According to r2SCAN molecular dynamics, the recoil ejection of N from the surface of bare β-Mo2N(001) (outermost N atom with 5 N-Mo bonds to the surface, 8.748 eV recoil along the outward surface normal, 1.44 nm² cell, 0 K, single trajectory) has an outward z-displacement of N at time 5 fs of 0.54 angstrom, an outward z-displacement of N at time 10.57 fs of 1.07 angstrom, an outward z-displacement of N at time 16.21 fs of 1.51 angstrom, an outward z-displacement of N at time 25.56 fs of 2.03 angstrom, an outward z-displacement of N at time 39.62 fs of 2.55 angstrom and an outward z-displacement of N at time 56.46 fs of 3.01 angstrom.

At the rev-vdW-DF2 on r2SCAN+rVV10 geometries level, one Ar atom in amorphous Zr2Al2O7 (at one cell's bottleneck, in a ring of 1 Al, 4 Zr and 5 O atoms, centred 1.73 Å from the nearest atom of the undisturbed glass, closest contact Ar to O 2.38 Å) (remark: not checked against measurements; a learned potential made the glass; bonds of the glass change; a lower path may be missing) shows a permeation barrier (highest point on the lowest-barrier path through the glass, relative to the free gas) of 5.31 eV and a diffusion activation energy E$_{D}$ (maximum along the most favourable pathway through the glass, measured from the most stable site) of 3.87 eV.

At the ωB97M-V//r2SCAN+rVV10 level, the reaction Al* + 3 F* + 3 HBr(g) → Al vacancy + AlBr3(g) + 3 HF(g) at a top Al atom (originally bonded to 5 F) on alpha-AlF$_{3}$(11$\bar{2}$0) (1.39 nm² surface cell) (remark: r2SCAN+rVV10 missed its lab check on which materials etch) shows an overall reaction energy per removed atom of 4.71 eV.

According to HSE06 ΔSCF, an N atom (bonded to 1 H at 1.01 Å and 3 Ga at 1.95 to 1.96 Å; bonded to the added H; 6.2 Å into the GaN from the interface at the N face (000-1) of GaN) at interstitial H (charge +1; 5.2 Å into the GaN from the interface at the N face (000-1) of GaN) in a stack of polar-oriented GaN with Si$_{3}$N$_{4}$ overlayers (remark: atoms' shifts narrowly missed their lab check; one small model of the interface) has a N 1s CLS vs. the same atom with the defect absent of 1.29 eV.